r2SCAN+SOC gives Hf substituting for Sc (site 3 of 4) in Sc5Ga3 (C2/m) (1 in 20) (remark: doubtful: it includes the strain energy of another functional's geometry) a substitution energy of 0.3 eV.

DFT (PBEsol) gives K substituting for Sr (site 2 of 2) in α-SrSiO3 (C2/c) (1 in 6) a substitution energy of 5.3 eV.

r2SCAN+rVV10 gives a Sb substitutional on P (SbP) (site 3 of 3) in AlAs3In5P3 (P1, No. 1) (on 1 of 6 sublattice sites) (remark: doubtful: it includes the strain energy of another functional's geometry) a substitution energy of 0.8 eV.

r2SCAN+SOC gives a Ta substitutional on Rh (TaRh) in RhTi2 (I4/mmm, No. 139) (on 1 of 9 sublattice sites) (remark: doubtful: it includes the strain energy of another functional's geometry) a substitution energy of 2.8 eV.

DFT (r2SCAN) predicts that a Co substitutional on Fe (CoFe) in Al5FeHf (P4/mmm, No. 123) (on 1 of 4 sublattice sites) has a substitution energy of -0.8 eV.

DFT (LDA) predicts that Br substituting for Se in Ag2InGaSe2Te2 (C2) (1 in 8) (remark: doubtful: it includes the strain energy of another functional's geometry) has a substitution energy of 0.3 eV.

PET-OMat-S (machine-learned potential) gives a Ni substitutional on Pt (NiPt) in CuPtTaZn (F-43m, No. 216) (on 1 of 8 sublattice sites) a substitution energy of 0.9 eV.

DFT (PBEsol) predicts that a P substitutional on As (PAs) (4-fold site) in As2NiSr (C2/c, No. 15) (on 1 of 16 sublattice sites) has a substitution energy of -0.2 eV.